First-principles data

## aluminum oxide (Al2O3), Al recoil, corundum structure, bonded to 6 O, 190-atom cell at 0 K, kicked along [0.57 0.43 -1 -0.31], 3° from pointing at a bonded neighbour, on a line that passes 0.1 Å from the O atom 1.9 Å ahead, one trajectory after a recoil of 39.1 eV
r2SCAN meta-GGA results
remark: not checked against measurements
energy stored in the relaxed damage: 11.44 eV

## Si3N4, N recoil, β-Si3N4 structure, off the threefold axes, bonded to 3 Si, 182-atom cell at 0 K, kicked about 3° off [10-10], 74° from pointing at a bonded neighbour, on a line that passes 0.2 Å from the N atom 4.2 Å ahead, one trajectory after a recoil of 20.6 eV
HSE06 on r2SCAN geometries results
remark: not checked against measurements
energy stored in the relaxed damage: 10.36 eV

## SiC (P63mc), recoiling Si atom, 4H polytype, on one of the polytype's inequivalent sites, bonded to 4 C, 192-atom cell at 0 K, kicked about 3° off the line of one of its bonds, away from that neighbour, 69° from pointing at a bonded neighbour, 69° from the c axis, on a line that passes 1.6 Å from the C atom 3.2 Å ahead, one trajectory after a recoil of 24.8 eV
HSE06 on r2SCAN geometries results
remark: not checked against measurements
energy stored in the relaxed damage: 14.52 eV

## cubic magnesium oxide (MgO) (Fm-3m, #225), Mg recoil, bonded to 6 O, 184-atom cell at 0 K, kicked along [-0.03 0.87 1], 41° from pointing at a bonded neighbour, on a line that passes 0.2 Å from the Mg atom 3.0 Å ahead
r2SCAN molecular dynamics results
remark: not checked against measurements
energy stored in the relaxed damage (after a recoil of 42.8 eV): 9.90 eV

## AlN (P63mc), recoiling N atom, wurtzite structure, bonded to 4 Al, 192-atom cell at 0 K, kicked about 3° off [000-1], 3° from pointing at a bonded neighbour, on a line that passes 0.1 Å from the Al atom 1.9 Å ahead, one trajectory after a recoil of 117 eV
r2SCAN meta-GGA results
remark: not checked against measurements
energy stored in the relaxed damage: 11.99 eV

## SiGe (F-43m), recoiling Ge atom, bonded to 4 Si, 144-atom cell at 0 K, kicked along [0.75 0.4 1], 54° from pointing at a bonded neighbour, on a line that passes 1.3 Å from the Ge atom 3.7 Å ahead, one trajectory after a recoil of 24.8 eV
PBEsol on r2SCAN geometries results
remark: not checked against measurements; may depend on the cell's size, as an interstitial ended nearer an image of its vacancy
energy stored in the relaxed damage: 5.16 eV